* AsGa₃P₂ [Imm2, No. 44]: PBEsol formation energy -0.4 eV per atom
* Cd6S2Se3Te [P31m], -1.2% uniaxial strain along [0001]: PBEsol energy relative to the unstrained cell 0.839 meV/atom, uniaxial stress, positive in tension -0.710 GPa
* intermetallic Ho₈Gd₄Co₅Bi [Immm, No. 71]: PBE+U lattice constant a 9.448 Å, lattice constant b 9.453 Å, lattice constant c 9.944 Å
* Ba2RuSnO6 [Fm-3m], at 6 GPa: SCAN (remark: doubtful: the run may have ended in a false, metastable or unconverged electronic or spin state) magnetic moment 0.0 μB per atom